DFT results

r2SCAN+SOC run on Hf4MoN4 (I4/m) finished: E_f = -1.57 eV atom⁻¹
GGA-PBEsol run on Pb2LaNbO6 (C2/m, no. 12) finished: E_f = -2.33 eV atom⁻¹
r2SCAN+SOC run on CuGa2Te4 (P-42m, no. 111) finished: E_f = -0.30 eV atom⁻¹
HSE run on Sc4BAs2 (I4/mmm, no. 139) (remark: doubtful: it includes the strain energy of another functional's geometry) finished: E_f = -0.96 eV atom⁻¹
SevenNet-l3i5 (machine-learned potential) run on Co5CuP (P4/mmm, no. 123) finished: E_f = -0.07 eV atom⁻¹
WC run on K2GeI4 (I4/mmm, no. 139) (remark: doubtful: it includes the strain energy of another functional's geometry) finished: E_f = -1.11 eV atom⁻¹
HSE run on SnCd3SeTe3 (Amm2, no. 38) finished: E_f = -0.43 eV atom⁻¹
GGA-PBEsol run on RuIrNi3Al5 (P4mm, no. 99) finished: E_f = -0.74 eV atom⁻¹
r²SCAN run on Mg3CdHf4Pt6 (Pm, no. 6) finished: E_f = -0.91 eV atom⁻¹
HSE run on PbHg4S3Te2 (I4/mmm, no. 139) (remark: doubtful: it includes the strain energy of another functional's geometry) finished: E_f = -0.10 eV atom⁻¹
AM05 run on Nb2As2P (Cm) (remark: doubtful: it includes the strain energy of another functional's geometry) finished: E_f = -0.56 eV atom⁻¹
GGA-PBEsol run on Co4Ge (C2/c, no. 15) finished: E_f = -0.05 eV atom⁻¹
PET-OMAD-S (machine-learned potential) run on Mg10N4SeS3 (P1, no. 1) finished: E_f = -0.99 eV atom⁻¹
SevenNet-l3i5 (machine-learned potential) run on KNp2Te6 (Immm, no. 71) finished: E_f = -0.62 eV atom⁻¹
GGA-PBEsol run on PbCd2SnTe4 (Pmmm, no. 47) finished: E_f = -0.28 eV atom⁻¹
r²SCAN run on BaHfV2O8 (P-3m1) finished: E_f = -3.16 eV atom⁻¹